First-principles data

A15 Mo3Os by PBEsol with spin–orbit coupling => λ_ep 1.34, partial λ of the lowest three phonon branches relative to λ_tot 29 %, superconducting transition temperature 16 K, T_c^aniso 16 K, McMillan T_c 15 K, Allen-Dynes superconducting critical temperature 17 K; vs experiment: superconducting temperature 12.7 K (A15, highest reported, composition may deviate from 3:1)
1T-CoTe2 by DFT-r2SCAN => λ_ep 0.50, partial λ of the lowest three phonon branches relative to λ_tot 59 %, superconducting transition temperature 0.73 K, T_c^aniso 0.83 K, McMillan T_c 0.90 K, Allen-Dynes superconducting critical temperature 0.91 K